Simulation summary

| compound | symmetry | case | method | result |
|---|---|---|---|---|
| SbInPAs | No. 160 | at a pressure of 2 GPa | LDA+SOC | DOS within ~0.2 eV of EF 0.215 states/eV per atom; average band velocity magnitude at EF 4.999 10⁵ m/s |
| Zr5In3 | No. 65 | - | DFT (PBEsol) | DOS within ~0.2 eV of EF 0.878 states/eV per atom; arithmetic mean of the Voigt and Reuss shear moduli 40.09 GPa; Hill Young's modulus EH 106.3 GPa; ν_VRH 0.325; longitudinal sound speed in the polycrystalline material 4.474 km s⁻¹; shear sound speed (polycrystalline) 2.276 km s⁻¹ |
| Nb2ZrSeTe5 | No. 156 | under biaxial strain of -2.4% in the (0001) plane | HSE06+D3(BJ) | DOS within ~0.2 eV of EF 0.447 states/eV per atom |
| Zr4PtCu | No. 97 | under biaxial strain of +2% in the (100) plane | DFT-LDA | DOS within ~0.2 eV of EF 1.143 states/eV per atom |
| Mg2Ta2Sc | I4/mmm | - | MS2 | DOS within ~0.2 eV of EF 0.663 states/eV per atom |
| ZrIrCo4 | No. 216 | uniaxial strain ∥ [001]: +1.5% | BLYP | DOS within ~0.2 eV of EF 1.262 states/eV per atom; spin polarization P close to the Fermi level -64.89 %; largest on-site spin moment 1.428 μ_B |
| Hf4PtPd | No. 123 | under biaxial strain of -0.75% in the (001) plane | r2SCAN meta-GGA | DOS within ~0.2 eV of EF 0.544 states/eV per atom; strain energy Es 1.243 meV/atom; average in-plane normal stress (+ tensile, − compressive) -1.355 GPa |
| FeCoNi3 | No. 160 | at a pressure of 8 GPa | BEEF-vdW | DOS within ~0.2 eV of EF 0.999 states/eV per atom; spin polarization P close to the Fermi level -68.20 %; largest on-site spin moment 2.475 μ_B |